{"compound": "CaMoN2", "space_group": "P63/mmc", "method": "PBEsol", "remark": "without LO-TO splitting", "maximum zone-center phonon frequency (no LO-TO splitting) [cm⁻¹]": 763}
{"compound": "ordered YScSe1.5S0.5", "space_group": "Pm", "system": "(001)-plane biaxial strain: -1%", "method": "PBEsol", "remark": "without LO-TO splitting", "maximum zone-center phonon frequency (no LO-TO splitting) [cm⁻¹]": 338}